Calculated properties

With r2SCAN+rVV10, we obtain for a β-Ga$_{2}$O$_{3}$(100) slab in vacuum (6 cation layers, bulk space group C2/m) (indexed on a 12.2 × 3.0 × 5.8 Å cell, 2×1 cell, with 1 × (3 O replaced by 2 N) on each face per 35 Å² cell) (remark: not checked against measurements) a tensile surface stress along the 6.08 Å in-plane lattice vector (compression negative) of 0.60 N/m, a surface stress component perpendicular to the 6.08 Å axis (positive in tension) of -2.46 N/m and a shear surface stress abs(f$_{12}$) (axis 1 along the 6.08 Å lattice vector) of 0.00 N/m.